Computed values

Formula & Symmetry & System & Functional & Remark & Result & expt. \\
\hline
reidite (ZrSiO$_{4}$) & - & (001) face, film thickness 13.1 Å & HSE06@PBE & - & computed smallest direct gap 6.344 eV & - \\
ordered Hf$_{0.5}$Zr$_{0.5}$O$_{2}$ & Pmmn, no. 59 & (100) face, film thickness 3.6 Å & r2SCAN+D3(BJ) & - & electron affinity 2.23 eV & - \\
Ba$_{6}$N$_{2}$BiAs & Fm-3m, no. 225 & - & HSE & doubtful: it includes the strain energy of another functional's geometry & energy of mixing from Ba3NBi and Ba3NAs in the Pm-3m structure 6.028 meV/atom & - \\
WRu & R-3m, no. 166 & (11-20) face, film thickness 8.3 Å & GGA-PBEsol & - & surface energy 3.04 J/m² & - \\
MoSeTe & R3m, no. 160 & atomically thin sheet, 4L & DFT-LDA & doubtful & work function 5.41 eV & - \\
TaW$_{3}$Mo$_{2}$ & Cm, no. 8 & - & PET-MAD-S 1.6 (machine-learned potential) & - & energy of formation -0.06 eV per atom & - \\
NbNBr & P3m1 & - & PBE+D3(BJ) & - & density of states within about 0.2 eV of the Fermi level 1.087 states/eV per atom; mean Fermi velocity 2.125 10⁵ m/s & - \\
ordered InSb$_{0.25}$P$_{0.75}$ & P-43m, no. 215 & - & GGA-PBE & - & computed band gap 0.00 eV & - \\
rhombohedral LaAlO$_{3}$ & R-3c, no. 167 & - & HSE & - & computed band gap 5.54 eV & band gap 5.6 eV (perovskite) \\
K2NaAlF6 & Fm-3m & - & HSE06@PBE & - & computed widest gap near the Fermi level 9.514 eV; computed gap between filled and empty levels 9.514 eV & - \\
AlSb & F-43m, no. 216 & - & HSE06@PBE & - & computed band gap 1.75 eV & band gap 1.58 eV (indirect) \\
C40 NbSi$_{2}$ & P6$_{2}$22, no. 180 & (0001) face, film thickness 10.9 Å & GGA-PBEsol & - & work function 4.13 eV & NbSi2 (P6222): work function 4.2 eV \\